DFT results

1. h-BN (P63/mmc), B on N's site next to Si on B's site, at the measured lattice, charge +1: r²SCAN (remark: such values missed their lab check, which had only other elements) initial-state B 1s core-level binding energy shift relative to the pristine crystal for an atom 1.1 Å from the defect center -1.63 eV, B 1s ΔBE (initial state, defective minus perfect crystal, 2-atom average at 2.3 Å from the defect center) -0.49 eV, B 1s ΔBE (initial state, defective minus perfect crystal, 2-atom average at 2.6 Å from the defect center) 0.94 eV, boron 1s initial-state chemical shift in binding energy, referenced to the perfect lattice and averaged over the 2 atoms in the lower-valued of 2 distinct sets lying 3.0 Å from the centre of the defect 0.88 eV, initial-state B 1s core-level binding energy shift relative to the pristine crystal for an atom 3.0 Å from the defect center (higher value of 2 inequivalent site types at that distance) 1.72 eV, B 1s ΔBE (initial state, defective minus perfect crystal, 2-atom average at 3.4 Å from the defect center) 1.65 eV